Simulation summary

[LAK on r2SCAN geometries] a-InGaZnO4 at a low density of 4.75 g/cm³, H on metal at an O vacancy holding two H (charge 0) (remark: such values missed their lab check, which had only other elements; a learned potential made the glass): ²H quadrupole coupling e²qQ/h (C_Q), average magnitude over 16 sites = 0.064 MHz, lowest absolute value of C_Q(²H) across 16 sites = 0.031 MHz, highest absolute value of C_Q(²H) across 16 sites = 0.099 MHz, standard deviation (1σ) of the magnitude of the ²H quadrupolar coupling constant C_Q over 16 sites = 0.020 MHz, size of the quadrupole coupling C_Q of ²H (mean over the 3 sites where it's bonded to 1 Ga and 1 Zn) = 0.079 MHz, size of the quadrupole coupling C_Q of ²H (mean over the 3 sites where it's bonded to 1 In and 1 Zn) = 0.057 MHz
[ωB97X-D3(BJ)] gas-phase reaction HfI4 + Si(OSiH3)3 → HfI3 + SiI(OSiH3)3, second reactant: a molecular model of an E′ centre, which is a threefold Si with an unpaired electron; surface modeled: silica: ΔS of reaction at 1 bar and 298 K = -3.4 J/(mol K), zero-point vibrational energy contribution to the heat of reaction = 4.0 kJ/mol
[HSE06 on r2SCAN+rVV10 geometries] two-dimensional SnSe monolayer with the SnS-type lattice, relaxed from a polar start (remark: not checked against measurements): in-plane polarization P_2D = 303 pC/m, effective charge per metal atom averaged over the polar displacement = 4.9 e
[harmonic transition-state theory on optB88-vdW//rev-vdW-DF2] bond-breaking step HCOOH* → HCOO* + hydrogen adatom on rhodium (111) with a preadsorbed CO density of 9.9 nm⁻², 1.01 nm² cell (remark: the same calculation in rev-vdW-DF2 missed its lab check on clean surfaces' barriers; the barrier may be too high, as the path starts above the reactants' lowest state; any barrier to entering the layer is left out): base-10 logarithm of the reaction probability per incident gas molecule at 300 °C, if not blocked by the layer = -3.0
[scalar-relativistic r2SCAN] free pair of neutral lithium and fluorine atoms, lowest electronic state found, spin-unrestricted: twice the total spin projection (2S_z) at 0.9 Å = 0.00, twice the total spin projection (2S_z) at 1 Å = 0.00, twice the total spin projection (2S_z) at 1.1 Å = 0.00, twice the total spin projection (2S_z) at 1.2 Å = 0.00
[RPBE ΔSCF on r2SCAN+rVV10 geometries] uncovered (110) face of molybdenum, N atom (bonded to 2 C and Si, and to Mo of the surface; one of 2 alike) of intact adsorbed SiMe2(NMe2)2, coverage 0.89 per nm² (remark: its lab check passed, but had no case like this; at best metastable, as a reacted form is lower): N 1s core-electron binding energy (CEBE) from E_F on a scale anchored to one measured line = 399.87 eV
[DFT-r2SCAN] an O vacancy in amorphous In-Zn oxide (In:Zn = 1:2), mean over O sites bonded to 4 In (remark: a learned potential made the glass; not checked against measurements): energy relative to the average O site, charge +2 = 0.12 eV
[harmonic transition-state theory on optB88-vdW//rev-vdW-DF2] the reaction HCN* → CH* + N* on Ru(0001) precovered with 5.9 N per nm², 1.02 nm² cell (remark: the same calculation in rev-vdW-DF2 missed its lab check on clean surfaces' barriers; the barrier may be too high, as the path starts above the reactants' lowest state): log₁₀ of the forward rate constant k_f (s⁻¹) at 200 °C = 0.0, log₁₀ of the forward rate constant k_f (s⁻¹) at 300 °C = 2.2, log₁₀ of the forward rate constant k_f (s⁻¹) at 400 °C = 3.8, log10 of the site-normalized backward rate constant in s⁻¹ at unit coverages, 300 °C = -0.1